Calculated properties

monoclinic HfO₂ (P2₁/c), Lu incorporated on the Hf sublattice next to F incorporated on the O sublattice, ground-state structure at each charge state q by HSE (remark: the supercell may bias an open shell's anisotropy; not checked against measurements) => lowest principal value of the elastic dipole (positive if it expands the crystal) (charge +1, Fermi level at the valence band top) 4.8 eV, middle principal value of the elastic dipole (positive if it expands the crystal) (charge +1, Fermi level at the valence band top) 7.5 eV, highest principal value of the elastic dipole (positive if it expands the crystal) (charge +1, Fermi level at the valence band top) 8.3 eV
4H-SiC (P6₃mc), Be incorporated on the Si sublattice next to B incorporated on the Si sublattice, ground-state structure at each charge state q by HSE (remark: not checked against measurements) => lowest principal value of the elastic dipole (positive if it expands the crystal) (charge 0) -15.2 eV, middle principal value of the elastic dipole (positive if it expands the crystal) (charge 0) -7.8 eV, highest principal value of the elastic dipole (positive if it expands the crystal) (charge 0) -2.4 eV